Calculated properties

- HgK4CS [R3m, No. 160], biaxial ε∥ = -1%, (0001) plane: HSE06 hybrid DFT theoretical band-gap energy 0.9 eV